Simulation summary

AlMg₂AgTe₄ (space group I-42m) by HSE06 => mean atomic volume 32.3 Å^3/atom
Zr₂MgN₃ (space group C2/m) by r2SCAN => rigidity modulus 154 GPa, elastic modulus 375 GPa
Y2W3O12 (space group P-1) by r2SCAN => rigidity modulus 34 GPa, elastic modulus 90 GPa
BeY₆I₁₂ (space group P-1) by r2SCAN => total magnetic moment per atom 0.00 μB/atom
CrF2 (space group P42/mnm) by HSE06 => heat of formation -2.77 eV/atom; vs lab value: CrF2 (P21/c): formation enthalpy = -778.2 kJ/mol (298.15 K)
TiSb₂O₅ (space group P2₁/m) by HSE06 => mean atomic volume 19.9 Å^3/atom
vanadyl arsenate (space group P4/n), temperature: 300 by r²SCAN+rVV10 => c-axis κ_lat at 300 K from first-principles Boltzmann transport (r²SCAN) 4.16 W/(m·K)
TiAlLaBaO₆ (space group F-43m) by r²SCAN+U => total magnetic moment per atom 0.00 μB/atom
MoTa₂CN₂ (space group Amm2) by r²SCAN, with independent particles => optical constant k of the film at 365 nm 2.11, index of refraction of the film at 365 nm 3.98
BiSbTe₂Se (space group R3m) by r²SCAN+rVV10 => theoretical bandgap energy 0.62 eV
Mo₂Tm₂O₇ (space group I4₁/a) by r²SCAN+U => bulk modulus K 203 GPa
ZnCd₂Te₃ (space group P4₂/mmc) by r²SCAN+rVV10 => heat of formation -0.34 eV/atom
Ti₃Y₂O₉ (space group Pnma) by r2SCAN => mean atomic volume 11.7 Å^3/atom
Zr₂CTe (space group R-3m) by PBEsol => ρ_calc 7.49 g/cc, formation energy ΔEcp relative to the most competing phases 77 meV atom⁻¹, electronic DOS g(EF) 0.30 per eV per atom
BeZnSe₂ (space group I-42d), temperature: 300 by r²SCAN+rVV10 => max. principal κL (300 K, BTE, r2SCAN) 18.71 W/(m·K), isotope-pure κph at T = 300 K, averaged over directions (BTE, r2SCAN) 19.92 W/(m·K), four-phonon scattering rate of heat-carrying phonons normalized to their total rate at 300 K (Boltzmann equation, r2SCAN functional) 9.0 %, MFP below which phonons contribute 50% of κ_lat at 300 K (r²SCAN, BTE) 178.3 nm, r2SCAN phonon thermal conductivity in the a direction at 300 K from Boltzmann transport theory 18.71 W/(m·K), lattice thermal cond. κ_latt ∥ b (T = 300 K, r2SCAN, Boltzmann eq.) 18.71 W/(m·K)
Cd₇CaTe₁₆ (space group R-3) by r²SCAN+rVV10 => theoretical bandgap energy 0.87 eV